DFT results

At the r2SCAN level, a random alloy of Y1.5Dy0.5O3 in Ia-3 shows an alloy mixing energy E_mix of 0.1 meV atom⁻¹, an interaction parameter Ω of 0.001 eV per shared site, a mass density of 5.85 g cm⁻³ and a relative volume deviation from Vegard's law of 0.0 %.
At the r²SCAN+rVV10 level, a random mixed crystal of W0.744Sn0.256S2 in R3m (remark: The semilocal gap was 0.10 eV narrower at other k-points than at the end members' valleys, so the gap is too wide by about that) shows a mean W–S NN distance of 2.42 angstrom and a mean Sn–S NN distance of 2.59 angstrom.
According to HSE06, Na on Ca's site next to O on F's site in CaF2 in Fm-3m has a trap level Et − Ev (-/2-) of 5.25 eV and a trap depth Ec − Et (-/2-) of 4.20 eV.
According to HSE06, a Zr-for-Li substitution (ZrLi) in LiNbO3-type lithium tantalate (remark: further charges may be stable) has a trap level Et − Ev (3+/+) of 4.81 eV and a trap depth Ec − Et (3+/+) of 0.60 eV.